Simulation summary

Crystal & Space group & System & Method & Result \\
\hline
hexagonal PtAg$_{5}$ & P$\bar{6}$2m, #189 & (10$\bar{1}$0) face, 17.0 Å film & DFT-LDA & density of electronic states g(E) within roughly 0.2 eV on either side of the Fermi level 0.297 states/eV per atom \\
Ir$_{2}$Pt & - & film with its surfaces parallel to the (010) planes, about 12 Å thick, with Co for the outermost Ir & HSEsol & density of electronic states g(E) within roughly 0.2 eV on either side of the Fermi level 0.665 states/eV per atom; spin polarisation near the Fermi level 6.53 %; highest spin magnetic moment among all atomic sites 2.520 μ_B \\
hexagonal YRhIn & P$\bar{6}$2m, #189 & - & r2SCAN meta-GGA & density of electronic states g(E) within roughly 0.2 eV on either side of the Fermi level 0.618 states/eV per atom \\
RhPt2 & - & (001) film, about 12 Å thick, with Ir for the outermost Pt & r2SCAN meta-GGA & density of electronic states g(E) within roughly 0.2 eV on either side of the Fermi level 1.750 states/eV per atom \\